Computed values

At the RPBE level, In ad-cluster of 4 atoms on Ir(111) (unreacted adsorbed state) (remark: the same calculation in r2SCAN+rVV10 missed its lab check; a larger cell may hold a lower, longer shape) shows an energy of the non-flat (heaped or upright) geometry referenced to the flat-lying geometry of 0.72 eV. According to HSE06+D3(BJ)//r²SCAN+rVV10, a 2-atom cluster of rhenium on an α-cristobalite SiO<sub>2</sub>(101) slab terminated with 4.9 single silanols nm⁻² (unreacted adsorbed state) (remark: the same calculation in r2SCAN+rVV10 missed its lab check; rests on an intact structure that is metastable against reacting with the surface) has an energy of the non-flat (heaped or upright) geometry referenced to the flat-lying geometry of -0.18 eV.